Simulation summary

Ba<sub>3</sub>Sr<sub>2</sub>Ti<sub>5</sub>O<sub>15</sub> (barium strontium titanium oxide) (space group C2/m, No. 12), at the r²SCAN equilibrium geometry / DFT-HSE06 / calculated band gap 3.3 eV; vs experiment: Ba0.6Sr0.4TiO3 (alloy, Pm-3m): optical gap = 3.1 eV (ceramic, UV-vis absorption)
zircon-type YAsO4 (space group I41/amd) / vdW-DF3-opt2 / formation energy -2.6 eV atom⁻¹